Calculated properties

We ran r²SCAN+rVV10 with HSE06 band edges on a monoclinic arsenic telluride (001)/trigonal lanthanum oxide (01-11) stack and found that its VBM of As₂Te₃ relative to La₂O₃ is 1.72 eV and its CBM of As₂Te₃ relative to La₂O₃ is -2.89 eV.